DFT results

B20 CoSi in P213, no. 198, vanadium-for-Co substitution, on 1 of 16 sublattice sites by r2SCAN (remark: doubtful: the moment doesn't fit the electron count, so bands are partly filled on this k-mesh) -> net spin moment of the cell 3.782 μB, largest spin moment on one atom 1.415 μB